{"formula": "In6LuScO2", "sg": "Fm-3m, cubic", "case": "with the lattice vectors of Y6LuScO2", "xc": "DFT (r2SCAN)", "density of states within about 0.2 eV of the Fermi level [states/eV per atom]": 0.728}
{"formula": "MoAs2", "sg": "Cmc21", "xc": "DFT-PBEsol", "density of states within about 0.2 eV of the Fermi level [states/eV per atom]": 0.199, "shear modulus (Hill average) [GPa]": 104.9, "Young's modulus (Hill average) [GPa]": 257.8, "energy relative to the C2/m structure [meV/atom]": 45.57, "Poisson's ratio (Hill average)": 0.229, "longitudinal speed of sound in a polycrystal [km/s]": 6.051}
{"formula": "TiSnS2Se2", "sg": "Pm, monoclinic", "case": "at 4 GPa", "xc": "r2SCAN+D3(BJ)", "density of states within about 0.2 eV of the Fermi level [states/eV per atom]": 0.198}
{"formula": "HfRhPdSn", "sg": "F-43m, cubic", "case": "with the lattice vectors of HfRhNiSn", "xc": "HISS", "density of states within about 0.2 eV of the Fermi level [states/eV per atom]": 0.399, "mean Fermi velocity [10⁵ m/s]": 5.570}
{"formula": "Ag", "sg": "Fm-3m", "case": "-1.5% biaxial strain in the (111) plane", "xc": "hybrid DFT (HSE06)", "density of states within about 0.2 eV of the Fermi level [states/eV per atom]": 0.229, "mean Fermi velocity [10⁵ m/s]": 16.32}
{"formula": "V4GeSiN2", "sg": "P-6m2, hexagonal", "xc": "N12", "density of states within about 0.2 eV of the Fermi level [states/eV per atom]": 0.859}
{"formula": "HfTi2WN4", "sg": "Pmm2", "xc": "MS-B86bl", "density of states within about 0.2 eV of the Fermi level [states/eV per atom]": 0.398}
{"formula": "LiCu2Ge", "sg": "Fm-3m, cubic", "xc": "hybrid DFT (HSE06)", "density of states within about 0.2 eV of the Fermi level [states/eV per atom]": 0.194, "mean Fermi velocity [10⁵ m/s]": 12.93}
{"formula": "BaSr3SnGe3", "sg": "Pmm2, orthorhombic", "xc": "vdW-DF-cx", "density of states within about 0.2 eV of the Fermi level [states/eV per atom]": 0.347}
{"formula": "zinc-blende SnGe", "case": "(110) plane strained biaxially by -2.25%", "xc": "DFT-PBEsol", "density of states within about 0.2 eV of the Fermi level [states/eV per atom]": 0.048, "energy relative to the unstrained cell [meV/atom]": 10.30, "mean in-plane stress, positive in tension [GPa]": -2.513}
{"formula": "AgSn4", "sg": "I4/mmm, tetragonal", "xc": "vdW-DF3-opt1", "remark": "doubtful", "density of states within about 0.2 eV of the Fermi level [states/eV per atom]": 0.494}
{"formula": "Ba2IrZnO6", "sg": "Fm-3m, cubic", "case": "at 6 GPa", "xc": "PBEsol+SOC", "remark": "not the ground state", "density of states within about 0.2 eV of the Fermi level [states/eV per atom]": 0.635, "largest spin moment on one atom [μB]": 0.002}
{"formula": "Zr3NiAgCuAl3", "sg": "P-6, hexagonal", "xc": "hybrid DFT (HSE06)", "density of states within about 0.2 eV of the Fermi level [states/eV per atom]": 0.334}
{"formula": "LaHg3Al", "sg": "I4mm, tetragonal", "xc": "rMS-RPBEl", "density of states within about 0.2 eV of the Fermi level [states/eV per atom]": 0.406}
{"formula": "MnFe7", "sg": "Fm-3m, cubic", "xc": "r2SCAN+rVV10", "density of states within about 0.2 eV of the Fermi level [states/eV per atom]": 0.732, "spin polarisation near the Fermi level [%]": -63.72, "largest spin moment on one atom [μB]": 3.541}
{"formula": "V6N", "sg": "P-31m, trigonal", "xc": "DFT-PBEsol", "density of states within about 0.2 eV of the Fermi level [states/eV per atom]": 1.345}
{"formula": "Mg3Lu", "sg": "Fm-3m, cubic", "xc": "LDA+U", "density of states within about 0.2 eV of the Fermi level [states/eV per atom]": 0.453, "mean Fermi velocity [10⁵ m/s]": 7.172}
{"formula": "full-Heusler MnCo2Ge", "xc": "r2SCAN+rVV10", "density of states within about 0.2 eV of the Fermi level [states/eV per atom]": 0.316, "mean Fermi velocity [10⁵ m/s]": 5.404, "spin polarisation near the Fermi level [%]": 81.13, "largest spin moment on one atom [μB]": 3.226, "experiment": "ordered moment 3.61 μB (for Mn, spin moment, neutron scattering)"}
{"formula": "half-Heusler CoNbSb", "case": "with the lattice vectors of CoZnSb", "xc": "DFT (LDA)", "density of states within about 0.2 eV of the Fermi level [states/eV per atom]": 1.351, "mean Fermi velocity [10⁵ m/s]": 2.347, "largest spin moment on one atom [μB]": 0.000}
{"formula": "Hf2Ga", "sg": "I4/mcm, tetragonal", "xc": "vdW-DF-C09", "density of states within about 0.2 eV of the Fermi level [states/eV per atom]": 0.954}
{"formula": "In3Ga2P3Bi2", "sg": "R3m, rhombohedral", "xc": "HLE17", "density of states within about 0.2 eV of the Fermi level [states/eV per atom]": 0.212}
{"formula": "CaLaGa4", "sg": "Imm2, orthorhombic", "xc": "vdW-DF-C09", "density of states within about 0.2 eV of the Fermi level [states/eV per atom]": 0.491}
{"formula": "HfVCS", "sg": "P-6m2, hexagonal", "xc": "HISS", "density of states within about 0.2 eV of the Fermi level [states/eV per atom]": 0.284}
{"formula": "CrNi5", "sg": "P4/mmm, tetragonal", "xc": "DFT-PBEsol", "density of states within about 0.2 eV of the Fermi level [states/eV per atom]": 1.529, "spin polarisation near the Fermi level [%]": -48.52, "shear modulus (Hill average) [GPa]": 108.9, "Young's modulus (Hill average) [GPa]": 283.8, "elastic constant C11 [GPa]": 427.0, "elastic constant C12 [GPa]": 98.38}